{"compound": "CH3O on Ru(10-15) precovered with C6H10 (2,3-dimethylbutadiene) at 1.2 per nm²", "system": "1.69 nm² cell, dmbd: 2,3-dimethylbutadiene", "method": "rev-vdW-DF2", "remark": "this method missed its lab check on clean surfaces", "formation energy referenced to gas-phase CH4, H2O and H2 [eV]": -0.06}
{"compound": "NH2 adsorbed on Mo(110) precovered with 1.1 PhMe per nm²", "system": "surface cell area 1.75 nm²", "method": "rev-vdW-DF2", "remark": "this method missed its lab check on clean surfaces", "formation energy relative to NH3(g) and H2(g) [eV]": -1.16}